1. HfSnO4 in #65: HSE06 with spin-orbit coupling where it matters electron effective mass m* 0.37 m0
2. MgTiN2 in #166: HSE06 with spin-orbit coupling where it matters, over all directions electron effective mass m* 0.45 m0
3. AgI in F-43m: r²SCAN+rVV10 electron effective mass m* 0.21 m0; vs expt.: AgI (phase not stated): electron mass 0.53 m_e (weighted average over directions)
4. Ba2AuScO4 in #123: HSE06 with spin-orbit coupling where it matters, over all directions electron effective mass m* 0.98 m0
5. BaNb2O6 in #55: HSE06 with spin-orbit coupling where it matters, over all directions electron effective mass m* 1.16 m0
6. 2H-SiC in #186: r²SCAN, without spin-orbit coupling, over all directions electron effective mass m* 0.36 m0; vs expt.: SiC (α, wurtzite, P63mc): electron mass 0.6 m_e
7. Mg14HgFeSi8O32 in P-1, carriers: electrons: HSE06 with spin-orbit coupling where it matters, over all directions (remark: without spin-orbit coupling) electron effective mass m* 0.75 m0
8. Zn2SiO4-IV, carriers: electrons: HSE06 with spin-orbit coupling where it matters, over all directions electron effective mass m* 0.38 m0
9. Ga2Ti2O7 in #14: HSE06 with spin-orbit coupling where it matters, over all directions electron effective mass m* 3.89 m0
10. ordered Mg0.25Cd0.25Zn0.5S in #121: r²SCAN+rVV10 electron effective mass m* 0.22 m0
11. ordered Cd0.125Zn0.875Se in #216: r²SCAN electron effective mass m* 0.13 m0
12. AlGeO3 in #162: r²SCAN+rVV10, without spin-orbit coupling, over all directions electron effective mass m* 0.46 m0
13. CdSe in #186: r²SCAN+rVV10 electron effective mass m* 0.10 m0; vs expt.: CdSe (wurtzite, P63mc): electron mass 0.13 m_e (300 K)
14. BaY2NiO5 in Immm: r²SCAN+U+rVV10, without spin-orbit coupling, over all directions electron effective mass m* 0.78 m0
15. Th(NO3)2(OH)2·2H2O in #15: HSE06 with spin-orbit coupling where it matters, over all directions electron effective mass m* 4.30 m0
16. Li3Zn2SbO6 in #12: r²SCAN, without spin-orbit coupling, over all directions electron effective mass m* 0.44 m0
17. GaAsO4 in #20: HSE06 with spin-orbit coupling where it matters, over all directions electron effective mass m* 0.48 m0
18. Ca3CdO4 in #65: HSE06 with spin-orbit coupling where it matters, over all directions electron effective mass m* 0.37 m0
19. ordered Sc0.5Ga0.5N in #33: HSE06 with spin-orbit coupling where it matters, over all directions electron effective mass m* 1.11 m0
20. BaGe4O9 in #150: r²SCAN, without spin-orbit coupling, over all directions electron effective mass m* 0.39 m0
21. AlSb: r²SCAN+rVV10 electron effective mass m* 0.35 m0; vs expt.: electron mass 0.3 m_e (mean value)
22. SrZrO3 in #63: HSE06 with spin-orbit coupling where it matters, over all directions electron effective mass m* 0.60 m0
23. ScGaO3 in #185: r²SCAN+rVV10 electron effective mass m* 0.46 m0
24. Ca2InPN4 in #31: r²SCAN electron effective mass m* 0.30 m0